Calculated properties

- α-cristobalite SiO2(101) with 4.9 single silanols per nm², O atom (in C4H13N2O3Si; bonded to 2 O) of the adsorbed product of the step O-SiH(NMe2)2* + O3 → O-SiH(NMe2)(NMeCH2-OOOH)* (earlier: SiH(NMe2)3 binds at O-H and loses NMe2 as HNMe2), coverage 0.61 per nm²: r²SCAN on r²SCAN+rVV10 geometries (remark: the product may have lower forms; less sure, as electrons probably drifted into a level that the hole pulls down) final-state partial charge on O from Bader analysis, including the charge of the core hole 0.02 e, ΔN_Bader of the adsorbate (core-hole state minus ground state, overestimates charge transfer) 0.11
- clean In2O3(111) (bixbyite, space group Ia-3), surface O atom (bonded to In, and to W of the adsorbate; 1.0 Å above the adsorbate-free surface's top heavy atom) beside reacted WF6 (split into F5W (on In and O) and F (on In)), 0.56 nm⁻² coverage: r²SCAN on r²SCAN+rVV10 geometries (remark: other products may be lower) ground-state Bader charge of O -0.95 e
- bixbyite Y2O3, complex formed by a N dopant on an O site and a Si dopant on an Y site (N_O–Si_Y), q = +2, 6-fold coordinated Y site, host Y–O bond lengths 2.25–2.33 Å: r2SCAN meta-GGA O Bader charge (one atom, 2.0 Å from the defect center) -1.02 e, O Bader charge (one atom, 2.4 Å from the defect center) -1.59 e, O Bader charge (one atom, 2.6 Å from the defect center) -1.58 e, O Bader charge (one atom, 2.7 Å from the defect center) -1.59 e, Y Bader charge (one atom, 2.8 Å from the defect center) 2.17 e, O Bader charge (one atom, 2.9 Å from the defect center) -1.42 e
- am-InGaZnO4 with a surface OH concentration of 6.9 per nm², surface O atom (bonded to Ga and In, and to Ta of the adsorbate; 0.4 Å below the adsorbate-free surface's top heavy atom) beside the adsorbed product of the step O-H* + O-Ta(NtBu)(NEt2)2* → (O)2Ta(NtBu)(NEt2)* + HNEt2 (earlier: Ta(NtBu)(NEt2)3 binds at O-H and loses NEt2 as HNEt2), 0.86 nm⁻² coverage: r²SCAN on r²SCAN+rVV10 geometries (remark: one small patch, and a learned potential made the glass; the surface is metastable, as it has a lower form; the product may have lower forms) ground-state Bader charge of O -1.27 e, final-state partial charge on O from Bader analysis, including the charge of the core hole -0.79 e
- monoclinic ZrO2 [P2_1/c], complex formed by a Hf dopant on a Zr site and a F interstitial (Hf_Zr–F_i), charge -1, atom: O with 2 Zr at 2.07 Å, 1 Hf at 2.13 Å and 1 F at 2.45 Å, 2.1 Å from the defect: r2SCAN meta-GGA ground-state Bader charge of O -1.28 e, Δq_Bader(O) relative to the pristine bulk 0.02 e
- hydroxyl-covered hexagonal La2O3(0001) bearing 10.0 OH groups per square nanometer, surface O atom (bonded to H and 2 La, and to Al of the adsorbate; donating an H bond to O; 0.1 Å above the adsorbate-free surface's top heavy atom) beside the adsorbed product of the step O-H* + AlMe2(OiPr) → O-AlMe(OiPr)* + CH4, 0.83 nm⁻² coverage: r²SCAN on r²SCAN+rVV10 geometries (remark: one of several forms of this termination; the surface is metastable, as it has a lower form; the product may have lower forms) ground-state Bader charge of O -1.49 e
- am-Ta2O5 with a surface OH concentration of 4.7 per nm², O atom (in C6H19N3OTa; bonded to H and Ta; accepting an H bond from O, donating an H bond to O) of the adsorbed product of the step O-Ta(NMe2)4* + H2O → O-Ta(NMe2)3(OH)* + HNMe2 (earlier: Ta(NMe2)5 binds at O-H and loses NMe2 as HNMe2), 0.79 nm⁻² coverage: r²SCAN on r²SCAN+rVV10 geometries (remark: one small patch, and a learned potential made the glass; the surface is metastable, as it has a lower form; the product may have lower forms) ground-state Bader charge of O -1.27 e, final-state partial charge on O from Bader analysis, including the charge of the core hole -0.79 e, ΔN_Bader of the adsorbate (core-hole state minus ground state, overestimates charge transfer) 0.17
- ZrSiO4 [I4_1/amd], complex formed by the Zr vacancy and a H interstitial (V_Zr–H_i), charge -1, atom: O with 1 O at 1.49 Å, 1 Si at 1.71 Å and 1 Zr at 2.39 Å, 2.3 Å from the defect: r2SCAN meta-GGA ground-state Bader charge of O -0.85 e, Δq_Bader(O) relative to the pristine bulk 0.63 e